DFT results

According to LAK with a full core hole on r2SCAN geometries, the O atom (of those within 4 Å) whose 1s level changes most at an O vacancy (charge 0) in In-Ga-Zn oxide (amorphous, 2:3:1 metal atomic ratio) (remark: such values missed their lab check; a learned potential made the glass; some sites may ionize in a larger cell; some sites include a lasting rearrangement of the glass) has a site-to-site variation in the centroid shift of the oxygen K-edge absorption spectrum (1σ, 32 sites) of 0.28 eV, a site-averaged oxygen K-edge X-ray absorption centroid shift (6 sites bonded to 2 indium and 1 gallium atoms, each referenced to the same atom without the defect) of -0.01 eV, a shift of the O K-edge absorption centroid relative to the same atom without the defect, mean over the 3 sites bonded to 2 In, 1 Ga and 1 Zn of 0.07 eV, a site-averaged oxygen K-edge X-ray absorption centroid shift (3 sites bonded to 3 indium and 1 zinc atoms, each referenced to the same atom without the defect) of -0.04 eV, a site-averaged oxygen K-edge X-ray absorption centroid shift (5 sites bonded to 1 indium and 2 gallium atoms, each referenced to the same atom without the defect) of -0.05 eV and a shift of the O K-edge absorption centroid relative to the same atom without the defect, mean over the 4 sites bonded to 1 In, 1 Ga and 1 Zn of -0.09 eV.